[PBEsol ΔSCF on r2SCAN+rVV10 geometries] clean Ge(100)-p(2×2) surface with asymmetric dimers, O atom (in CO; bonded to C) of reacted Mo(CO)6 (split into C5MoO5 (on Ge) and CO (on Ge)), at a coverage of 0.78/nm² (remark: not checked against measurements; other products may be lower; less sure, as electrons probably drifted into a level that the hole pulls down): core-level O 1s binding-energy shift (relative to O bonded to C in gaseous hexacarbonylmolybdenum) = -1.61 eV
[LAK ΔSCF on r2SCAN geometries] TiN(001)/a-HfO2/TiN(001) MIM structure, O atom (bonded to 1 Ti at 2.23 Å and 4 Hf at 2.27 to 2.52 Å; 2.2 Å into the amorphous HfO2 from the electrode's outer plane) in a stack (remark: atoms' shifts narrowly missed their lab check; one small model of the interface; the stack has a lower, rebuilt form; the shift's zero is unsure by a few tenths of an eV): oxygen 1s binding energy minus its average over the amorphous HfO2 region 3 to 5.5 Å away from the metal = -0.11 eV
[HSE06 ΔSCF on r2SCAN geometries] amorphous In-Ga-Zn oxide (In:Ga:Zn = 4:2:3), O atom (neighbours Ga at 1.85 Å (which has 4 O), Ga at 1.86 Å (4 O), In at 2.19 Å (6 O)), defect-free, quenched sample 5 (remark: not checked against measurements; a learned potential made the glass): O 1s core-level binding energy shift relative to the O average in the defect-free film = 0.09 eV
[LAK ΔSCF on r2SCAN geometries] low-density amorphous InGaZnO4 (5.53 g/cm³), O atom (neighbours Zn at 1.93 Å (which has 4 O), In at 2.05 Å (4 O), In at 2.21 Å (5 O), In at 2.59 Å (5 O); 3.42 Å from the defect) at an O vacancy holding one H (charge +1; as H on metal; the missing O was bonded to 2 In and 1 Ga; nearest metals In at 2.1 Å, In at 2.2 Å, Ga at 2.9 Å, Zn at 3.8 Å and Zn at 4.1 Å) (remark: not checked against measurements; a learned potential made the glass; without the cell's charged background, about 0.2 eV higher per unit of positive charge): O 1s core-level binding energy shift relative to the O average in the defect-free film = -0.36 eV
[HSE06 ΔSCF on r2SCAN geometries] amorphous In-Ga oxide (In:Ga = 1:1), O atom (of a hydroxyl; neighbours In at 2.13 Å (which has 6 O), In at 2.13 Å (5 O); H at 0.982 Å; 0.98 Å from the defect) at interstitial H (charge +1; as a hydroxyl; nearest metals Ga at 2.4 Å, In at 2.7 Å, In at 2.8 Å, Ga at 3.1 Å and Ga at 3.3 Å) (remark: a learned potential made the glass; without the cell's charged background, about 0.2 eV higher per unit of positive charge): O 1s core-level binding energy shift relative to the O average in the defect-free film = 1.03 eV
[r2SCAN ΔSCF] monoclinic Ga2O3, (H_i + Va_Ga) complex, charge -2, on the Ga site with 4 O at 1.84 to 1.87 Å, the Ga site with 4 O at 1.84 to 1.87 Å and the Ga site with 4 O at 1.84 to 1.87 Å, atom: O with 1 H at 0.97 Å and 2 Ga at 1.94 Å, 1.0 Å from the defect (remark: such values missed their lab check): oxygen 1s core-electron binding energy minus its value at the same site in the defect-free lattice = 0.64 eV, O 1s core-level binding energy shift relative to the average over O sites in the perfect crystal = 0.42 eV, O 1s BE shift due to initial-state effects, relative to the same lattice site in the pristine bulk = -0.01 eV, final-state term of the O 1s CLS (referenced to the equivalent site in the defect-free bulk) = 0.65 eV
[LAK ΔSCF on r2SCAN geometries] amorphous In-Zn-O with In:Zn = 1:3, O atom (of a hydroxyl; neighbours Zn at 1.95 Å (which has 4 O), Zn at 1.98 Å (4 O), In at 2.28 Å (4 O); H at 1.030 Å; 1.03 Å from the defect) at interstitial H (charge -1; as a hydroxyl; nearest metals Zn at 2.3 Å, Zn at 2.3 Å, Zn at 2.4 Å, Zn at 2.5 Å and Zn at 2.7 Å) (remark: a learned potential made the glass; it may ionize in a larger cell; metals trap two of the electrons, and in HSE06 such forms are almost never as stable as charge +1; includes a lasting rearrangement of the glass; without the cell's charged background, about 0.2 eV higher per unit of positive charge): O 1s core-level binding energy shift relative to the O average in the defect-free film = 0.66 eV
[r2SCAN ΔSCF on HSE06 geometries] SiO2-on-silicon system with (111) substrate orientation, O atom (bonded to 2 Si at 1.61 to 1.65 Å with an angle of 152°; 4.2 Å from the defect's centre; 0.9 Å into the amorphous SiO2 from the interface) at interstitial H (charge -1; 0.6 Å into the amorphous SiO2 from the interface) in a stack (remark: atoms' shifts narrowly missed their lab check; one small model of the interface; a lower structure may be missing): ΔBE(O 1s) vs. the interior mean of defect-free amorphous SiO2 = -1.36 eV